First-principles data

* reaction Al(hfac)Cl* → Al(hfac)* + Cl* on Al-terminated θ-CuAl2(001), hfac: hexafluoroacetylacetonate: rev-vdW-DF2 Al–Cl distance in the transition state, breaking bond 3.49 Å, abs(ν_imag) at the TS, rigid slab 16 cm⁻¹, Bader charge on the adsorbate in the transition state (net) -2.37 e, E_ZPE(TS) − E_ZPE(IS) -0.02 eV
* the reaction AlCpCl2* → AlCpCl* + Cl* on Al/Co-terminated CoAl(110): rev-vdW-DF2 Al–Cl distance in the transition state, breaking bond 2.56 Å, abs(ν_imag) at the TS, rigid slab 65 cm⁻¹, Bader charge on the adsorbate in the transition state (net) -0.88 e, E_ZPE(TS) − E_ZPE(IS) -0.01 eV
* reaction Al(MeCp)Cl* → Al(MeCp)* + Cl* on Al/Sc-terminated Al3Sc(111): rev-vdW-DF2 Al–Cl distance in the transition state, breaking bond 2.89 Å, abs(ν_imag) at the TS, rigid slab 77 cm⁻¹, Bader charge on the adsorbate in the transition state (net) -0.58 e, E_ZPE(TS) − E_ZPE(IS) 0.02 eV
* Cl ligand loss on Al/Ir-terminated IrAl(110) (Al(CH₃CH(CH₂)CH₃)Cl₂* → Al(CH₃CH(CH₂)CH₃)Cl* + Cl*): rev-vdW-DF2 (remark: the saddle has no imaginary mode on a rigid slab) Al–Cl distance in the transition state, breaking bond 4.10 Å, Bader charge on the adsorbate in the transition state (net) 0.04 e, E_ZPE(TS) − E_ZPE(IS) 0.00 eV